DFT results

orthorhombic hafnium zirconium nitride (HfZrN) (space group Cmmm), keeping the HfTiN lattice by r2SCAN => electronic density of states near the Fermi level (within about 0.2 eV) 0.415 states/eV per atom
tetragonal Hf₃VCN₃ (space group I4mm), +1% isotropic strain within the (001) plane by MS2 (remark: doubtful) => electronic density of states near the Fermi level (within about 0.2 eV) 0.470 states/eV per atom
tetragonal Ti₄Ir₅Ni intermetallic (space group P4/mmm) by PBE (remark: doubtful) => electronic density of states near the Fermi level (within about 0.2 eV) 0.918 states/eV per atom, largest local magnetic moment (spin contribution) 0.127 Bohr magnetons
trigonal hafnium zirconium molybdenum nitride (Hf₂ZrMoN₄) (space group P3m1), at p = 7.5 GPa by PBEsol => electronic density of states near the Fermi level (within about 0.2 eV) 0.391 states/eV per atom
rhombohedral bismuth ruthenium titanium oxide (BiRuTi₂O₆) (space group R3) by PBE => electronic density of states near the Fermi level (within about 0.2 eV) 0.325 states/eV per atom
trigonal Fe₃Co₂Ni intermetallic (space group P3̄m1), +2.25% isotropic strain within the (0001) plane by PBE => electronic density of states near the Fermi level (within about 0.2 eV) 1.204 states/eV per atom, spin polarization near the Fermi level -74.24 %, largest local magnetic moment (spin contribution) 2.748 Bohr magnetons
B2 ScCu (space group Pm-3m) by MS2 => electronic density of states near the Fermi level (within about 0.2 eV) 0.662 states/eV per atom
NaZnO4 (space group P2/m), +1.5% uniaxial strain along [010] by PBEsol => electronic density of states near the Fermi level (within about 0.2 eV) 0.770 states/eV per atom, E_strained − E_unstrained 0.580 meV per atom, uniaxial stress (tension positive) 1.080 GPa
trigonal AuCuSn₂ intermetallic (space group P3̄m1), uniaxial strain ε = +1.2% along [0001] by AM05+SOC => electronic density of states near the Fermi level (within about 0.2 eV) 0.323 states/eV per atom, average Fermi velocity 11.18 10⁵ m/s
NbS2, sheet by r2SCAN => electronic density of states near the Fermi level (within about 0.2 eV) 0.886 states/eV per atom, average in-plane Young's modulus Y2D 93.89 N/m
SrPd2Si2 (space group I4/mmm) by PBEsol => electronic density of states near the Fermi level (within about 0.2 eV) 0.572 states/eV per atom
orthorhombic RhCo₃ intermetallic (space group Cmmm), +1.6% (010) biaxial strain, out-of-plane dimension fixed by revPBE => electronic density of states near the Fermi level (within about 0.2 eV) 1.311 states/eV per atom, spin polarization near the Fermi level -62.50 %, largest local magnetic moment (spin contribution) 1.856 Bohr magnetons